DFT results

crystal & symmetry & functional & result \\
\hline
MnSe2 & #64 & r2SCAN+rVV10 & net magnetisation M of the isolated layer 3 μB per formula unit; single-layer thickness (outermost atoms, center to center) 2.80 Å; bulk interlayer spacing 5.86 Å; distance of closest approach between atoms of different layers 3.55 Å \\
RhLaSr & #166 & r2SCAN+rVV10 & net magnetisation M of the isolated layer 0.26 μB per formula unit; single-layer thickness (outermost atoms, center to center) 3.11 Å; layer strain upon isolation from the bulk 1.0 %; bulk interlayer spacing 6.87 Å; distance of closest approach between atoms of different layers 4.31 Å \\